Simulation summary

single interstitial K atom in a-HfSiO$_{4}$, q = +1, average of the lowest-energy sites of the cells | r2SCAN (remark: this method missed its lab check; a learned potential made the glass) | minimum interatomic distance to K 2.73 angstrom